First-principles data

Task: estimate the r2SCAN result for tetragonal Dy-Au-Bi compound Dy<sub>5</sub>Au<sub>2</sub>Bi (I4/mcm).
Answer: average partial charge on dysprosium by Bader partitioning 1.32 e, average partial charge on gold by Bader partitioning -2.29 e and average partial charge on bismuth by Bader partitioning -1.94 e

Q: What does r2SCAN+rVV10 give for triclinic C<sub>12</sub>H<sub>6</sub>F<sub>2</sub>N<sub>2</sub>O<sub>2</sub> (P-1)?
A: The average partial charge on carbon by Bader partitioning is 0.44 e, the average partial charge on hydrogen by Bader partitioning is 0.17 e, the average partial charge on oxygen by Bader partitioning is -1.12 e, the average partial charge on nitrogen by Bader partitioning is -1.35 e and the average partial charge on fluorine by Bader partitioning is -0.67 e.